Calculated properties

substitutional H on an O site (H_O) in low-density amorphous InGaZnO4 (4.75 g/cm³), total charge +1, r(H–In) = 1.78 Å, r(H–Zn) = 1.81 Å, r(H···O) = 2.40 Å to the nearest O
functional: r²SCAN
remark: a learned potential made the glass; this method's wavenumbers just missed their lab check
highest harmonic vibrational frequency of H: 1608 cm^-1
Bader charge of the hydrogen atom: -0.40 e

interstitial H in amorphous In-Ga-Zn oxide (In:Ga:Zn = 1:4:1), charge -1, with H bonded to In at 1.75 Å, and 2.40 Å from the nearest O
functional: r²SCAN
remark: a learned potential made the glass; this method's wavenumbers just missed their lab check
highest harmonic vibrational frequency of H: 1732 cm^-1
Bader charge of the hydrogen atom: -0.40 e